Within GGA-PBEsol, Sc2MoAl2Ga (#12) (remark: without LO-TO splitting) is found to have a top zone-centre optical mode of 433 cm-1.
Within DFT-LDA, BaPH (#160) is found to have a conduction-band effective mass of 0.40 m₀.